First-principles data

With r²SCAN, we obtain for N on O's site next to a vacancy of Al in α-Al2O3 in R-3c (charge -1, C1 symmetry, atom: the defect's N, with 1 O and 2 Al as neighbours) a single-atom spring constant k_max along the stiffest direction with all other atoms clamped of 26.4 eV/Å², an on-site force constant along the intermediate principal axis (all other atoms fixed) of 20.8 eV/Å² and a smallest eigenvalue of the on-site force-constant matrix with all other atoms held fixed of 10.0 eV/Å². With r²SCAN, we obtain for the O-Be pair (O_C–Be_C) in C in Fd-3m, cubic (charge -1, Cs symmetry, atom: the defect's Be, with 1 O and 3 C as neighbours) a single-atom spring constant k_max along the stiffest direction with all other atoms clamped of 33.3 eV/Å², an on-site force constant along the intermediate principal axis (all other atoms fixed) of 32.0 eV/Å² and a smallest eigenvalue of the on-site force-constant matrix with all other atoms held fixed of 21.9 eV/Å². With r²SCAN, we obtain for a B substitutional on C in 4H-SiC in P6_3mc, hexagonal (4H polytype, charge 0, nearly C3v symmetry, atom: the defect's B, with 4 Si as neighbours) a single-atom spring constant k_max along the stiffest direction with all other atoms clamped of 25.7 eV/Å², an on-site force constant along the intermediate principal axis (all other atoms fixed) of 21.5 eV/Å² and a smallest eigenvalue of the on-site force-constant matrix with all other atoms held fixed of 13.8 eV/Å². Calculations on the Si-Si pair (Si_Al–Si_Al) in 2H-AlN (charge 0, C1 but nearly Cs symmetry, atom: the defect's Si with the longer distance to its nearest N, with 3 N and 2 Al as neighbours) with r²SCAN yield a single-atom spring constant k_max along the stiffest direction with all other atoms clamped of 31.6 eV/Å², an on-site force constant along the intermediate principal axis (all other atoms fixed) of 29.6 eV/Å² and a smallest eigenvalue of the on-site force-constant matrix with all other atoms held fixed of 18.6 eV/Å². With r²SCAN, we obtain for Al on Ga's site next to interstitial N in wurtzite GaN in P63mc (charge +1, Cs symmetry, atom: the defect's N, with 1 N, 1 Al and 1 Ga as neighbours) a single-atom spring constant k_max along the stiffest direction with all other atoms clamped of 63.2 eV/Å², an on-site force constant along the intermediate principal axis (all other atoms fixed) of 18.4 eV/Å² and a smallest eigenvalue of the on-site force-constant matrix with all other atoms held fixed of 4.14 eV/Å². Calculations on the H-vacancy pair (H_i–V_Hf) in polar orthorhombic HfO2 in Pca2_1, orthorhombic (charge -1, C1 symmetry, atom: the defect's H, with 1 O as neighbours) with r²SCAN yield a single-atom spring constant k_max along the stiffest direction with all other atoms clamped of 43.1 eV/Å², an on-site force constant along the intermediate principal axis (all other atoms fixed) of 3.74 eV/Å², a smallest eigenvalue of the on-site force-constant matrix with all other atoms held fixed of 1.08 eV/Å² and a H − D isotopic difference in harmonic zero-point vibrational energy (ZPVE) of 87 meV.